Calculated properties

formula, symmetry, system, theory, remark, result
cubic tantalum mononitride (TaN), "Fm-3m, cubic", "(100) cleavage, cut between atomic planes 2.20 Å apart, with Ta and N outermost on both sides", DFT (r2SCAN), "in r2SCAN the structure is unstable, or nearly so, even before it's strained; r2SCAN probably overstates the clean faces' magnetism", traction at a rigid opening displacement of 0.15 Å 28.4 GPa; traction at a rigid opening displacement of 0.3 Å 36.8 GPa; traction at a rigid opening displacement of 0.45 Å 34.2 GPa; traction at a rigid opening displacement of 0.6 Å 26.8 GPa; traction at a rigid opening displacement of 0.8 Å 15.4 GPa; traction at a rigid opening displacement of 1.05 Å 7.59 GPa
reaction Ru(acac)* → Ru(CH3C(O)CHC(CH2)O)* + H* on Ru(10-11), -, acac: acetylacetonate, optB88-vdW//rev-vdW-DF2, "the same calculation in rev-vdW-DF2 missed its lab check; close to its periodic image, so may depend on the cell's size; the barrier may be too low, as DFT didn't follow the whole path", E_a from the adsorbed reactant 0.45 eV